| Formula | Space group | System | Method | Longest N bond length in the first coordination shell [Å] | Strain along the (001) plane normal [%] |
|---|---|---|---|---|---|
| Ca2N2F | C2/c | -2% biaxial strain in the (001) plane | r2SCAN meta-GGA | 1.324 | 1.192 |